First-principles data

| formula | space group | case | functional | remark | result |
|---|---|---|---|---|---|
| Al₂O₃ | - | O knock-on, corundum, CN = 4 (Al), 190 atoms, 0 K, one run with E_PKA = 42.8 eV, directed ≈3° off a bond toward that neighbor, 3° off a PKA-to-ligand vector, 120° off [0001], impact parameter b = 0.1 Å to Al 1.9 Å ahead | r2SCAN molecular dynamics | - | PE at 2.48 fs, referenced to the perfect lattice 6.98 eV; PE at 4 fs, referenced to the perfect lattice 23.95 eV; PE at 5.79 fs, referenced to the perfect lattice 23.40 eV; PE at 8.87 fs, referenced to the perfect lattice 9.05 eV; PE at 12.83 fs, referenced to the perfect lattice 15.12 eV; PE at 18.31 fs, referenced to the perfect lattice 13.51 eV |
| amorphous SiO2 with 4.1 OH per nm² | - | Zr atom (bonded to 4 Cl, and to 2 O of the surface) of intact adsorbed ZrCl4, coverage 0.69 per nm² | r2SCAN on r2SCAN+rVV10 geometries | one small patch, and a learned potential made the glass; the surface is metastable, as it has a lower form | ground-state q_Bader(Zr) 2.44 e; Bader atomic charge q(Zr) in the core-hole final state, hole charge counted 2.39 e; ΔN_Bader of the adsorbate (core-hole state minus ground state, overestimates charge transfer) 0.17 |
| He + Re system (two neutral atoms in free space) | - | lowest electronic state identified | scalar-relativistic r2SCAN | - | energy of the next electron configuration found above the lowest at 0.125 Å separation 0.03 eV; energy of the next electron configuration found above the lowest at 0.15 Å separation 0.02 eV; energy of the next electron configuration found above the lowest at 0.2 Å separation 0.12 eV; energy of the next electron configuration found above the lowest at 0.25 Å separation 0.22 eV; energy of the next electron configuration found above the lowest at 0.3 Å separation 0.27 eV; energy of the next electron configuration found above the lowest at 0.35 Å separation 0.23 eV |
| Si3Ge (P-4m2) with In on 2.08% of the Ge sites (2.5×10²⁰ cm⁻³) | - | ordered alloy, periodic array of neutral dopants, at the undoped r2SCAN lattice, no spin-orbit coupling | r2SCAN meta-GGA | not checked against measurements | energy of the lowest VBM-derived level in the doped crystal relative to the undoped VBM -0.214 eV; spectral weight (SW) of the lowest of the levels split from the top of the valence band 17 %; doping-induced shift of the second-lowest sublevel of the split valence band edge 0.098 eV; second-lowest-sublevel spectral weight of the split valence band edge E_v 80 % |
| gas-phase reaction AlH2Cp → AlH + CpH | - | - | transition-state theory on ωB97M(2)//PBE0-D3(BJ) with Lindemann falloff | the same calculation in ωB97M-V missed its lab check on main-group rates; a bond opens before this saddle, over an unknown barrier | log10 of an upper bound on the rate constant in s⁻¹ at 300 °C, in 100 Pa of N₂ -7.0 |
| tetragonal (P42/nmc) Hf0.5Zr0.5O2 with Lu on 12.5% of the cation sites and Nb on 12.5% of the cation sites | - | stress-free, one quasi-random Hf12Zr12Lu4Nb4O64 cell | DFT (PBEsol) | the same calculation in r2SCAN+rVV10 missed its lab check | direction-averaged clamped-strain static permittivity 40.5; smallest principal value of ε_r^S (static) 22.9; intermediate principal low-frequency dielectric constant at constant strain, ionic plus electronic 46.4; largest principal static dielectric constant at fixed strain 52.2 |
| N₂O on hydroxylated wurtzite ZnO(0001) (5.6 bridging OH/nm²) | - | coverage 0.92 × 10¹⁴ cm⁻², molecular state | r2SCAN+rVV10 | not checked against measurements; the slab has an unscreened polarization field | adsorption energy (negative if bound) -0.35 eV |
| SiHCl* → SiCl* + H* on Ru(0001) | - | - | RPBE//rev-vdW-DF2 | not checked against measurements | surface reaction energy ΔE, each adsorbate in its own cell -0.31 eV |
| an isolated pair of neutral Rh and Ag atoms | - | lowest electronic state found, spin-unrestricted | scalar-relativistic r2SCAN | - | ⟨S^2⟩ at 2.4 Å separation 2.03 |
| Si2N2O | Cmc21 | vacancy of N next to interstitial H, charge +1, spin 1/2, about C1 symmetry | r2SCAN on HSE06 geometries | this charge is never the stable one | net spin magnetization summed over all H sites 0.20 electrons; net spin magnetization summed over all N sites 0.20 electrons; net spin magnetization summed over all O sites 0.08 electrons; net spin magnetization summed over all Si sites 0.52 electrons |
| elementary step AlClI₂* + * → AlClI* + I* on θ-CuAl₂(001) with Al termination | - | - | harmonic transition-state theory on r2SCAN+rVV10//rev-vdW-DF2 | the same calculation in rev-vdW-DF2 missed its lab check on barriers | log10(k_f/s⁻¹) at 200 °C 10.5; log10(k_f/s⁻¹) at 300 °C 10.9; log10(k_f/s⁻¹) at 400 °C 11.2; log10 of the reverse rate coefficient in s⁻¹ per surface site at 300 °C, for unit coverages of the reacting species 9.4; log10 of the reactive sticking coefficient at 300 °C 0.0 |
| otherwise H-covered Si(110) | - | reaction Si3H8(g) → Si3H7* + H* (dissociative adsorption) at two bonded surface atoms (bare Si and bare Si), 1.25 nm² cell | transition-state theory on RPBE//r2SCAN+rVV10 | r2SCAN+rVV10 missed its lab check on barriers | log10 of the barrier-crossing rate in s⁻¹ per vacant site from the gas phase at 400 °C and 1 Torr -5.0; log10 of the barrier-crossing rate in s⁻¹ per vacant site from the gas phase at 600 °C and 1 Torr -3.8; log10 of the barrier-crossing rate in s⁻¹ per vacant site from the gas phase at 800 °C and 1 Torr -3.0; log10 of the barrier-crossing rate in s⁻¹ per vacant site from the gas phase at 1000 °C and 1 Torr -2.4 |
| romarchite (SnO) | - | Ta atom occupying a Sn lattice site (Ta_Sn) | r2SCAN+rVV10 with HSE06 band edges + a hydrogenic model with r2SCAN's band mass | an unsure finite-size correction; spin-orbit coupling matters here, and is left out; less sure for a partly filled d or f shell; this method missed its lab check | (+1/0) charge transition level above the VBM 0.26 eV; (+1/0) charge transition level below the CBM 0.01 eV |
| wurtzite GaN alloyed with Li and Zr at 2.08% and 4.17% of the cation sites, respectively | - | zero stress, single Ga₄₅Zr₂LiN₄₈ SQS, homogeneous polarization switching via the nonpolar h-BN-like phase | HSE06 on r2SCAN+rVV10 geometries | - | calculated E_g (at the transition state) 2.6 eV |
| Cu substituting for W at the (114)[1-10] symmetric tilt grain boundary in C11b WSi2 | - | one solute atom per 0.82 nm² | DFT (PBEsol) | not checked against measurements | E_seg at the most stable segregation site, relative to a substitutional site in bulk WSi₂ (negative if bound) -1.51 eV |
| a-InGaZnO₄ at a low density of 5.24 g/cm³ | - | O atom (bonded to 1 In and 2 Zn; 3.01 Å from the defect) at an O vacancy (charge +2; the missing O was bonded to 2 Ga and 1 Zn; nearest metals Ga at 1.8 Å, Ga at 2.0 Å, Zn at 2.3 Å, Zn at 3.0 Å and Zn at 3.7 Å) | LAK on r2SCAN geometries | such values missed their lab check; a learned potential made the glass; includes a lasting rearrangement of the glass | ¹⁷O quadrupolar coupling constant C_Q 3.33 MHz |